r2SCAN meta-GGA gives the (10-10) surface of CeCo3B2 (P6/mmm) (ending in CeCo over B) a workfunction of 3.6 eV.
r2SCAN meta-GGA gives a (0001) slab of SrMgAu2Ga2 (P-3m1) (top layer Ga, then Au) a workfunction of 4.5 eV.
r2SCAN meta-GGA gives a (0001) slab of Y3FeGa3Ge2 (P-62m) (top layer Ga3Ge2, then Y3Fe) a workfunction of 4.8 eV.
r2SCAN meta-GGA gives a (0 0 1) slab of Fe7Al12 (P-1) (top layer half a plane of Al, then Al, Al and Fe) a workfunction of 4.3 eV.
r2SCAN meta-GGA predicts that the (11-21) surface of YRh3B2 (P6/mmm) (ending in half a plane of Rh over YRh2B2) has a workfunction of 4.2 eV.
r2SCAN meta-GGA predicts that a (1 1 1) slab of filled skutterudite NdFe4Sb12 (top layer NdSb3 (out of NdSb6), then 3 Sb, 3 Fe (out of 4 Fe) and 3 Sb) has a workfunction of 4.4 eV.
r2SCAN meta-GGA gives a (1 0 0) slab of B2 ruthenium aluminide (top layer Ru, then Al) a workfunction of 4.5 eV.
r²SCAN+rVV10 gives a (0001) slab of Sn5Te6 (R-3m) (top layer Te, then Sn) a workfunction of 5.1 eV.
r2SCAN meta-GGA predicts that a (1 1 0) slab of SrSi6 (Cmcm) (top layer 2 Si, then Sr) has a workfunction of 3.6 eV.
r2SCAN meta-GGA predicts that a (1 0 0) slab of Heusler Co2VGa (top layer VGa, then 2 Co) has a workfunction of 4.1 eV.
r2SCAN meta-GGA gives a (2 1 0) slab of ordered Hf0.25Zr0.75C (Pm-3m) (top layer Zr2C2, then HfZrC2) a workfunction of 3.5 eV.
r2SCAN meta-GGA gives a (1 1 0) slab of Ti4NbC4 (I4/m) (top layer half a plane of Nb, then TiC) a workfunction of 3.1 eV.